Simulation summary

compound  space group  theory  remark  maximum zone-center phonon frequency (no LO-TO splitting) [cm-1]
Mo3 Re1 S8  Imm2  GFN1-xTB (tight binding)  doubtful: it relaxed to a cell whose proportions differ from the given one's by over 8%; without LO-TO splitting  402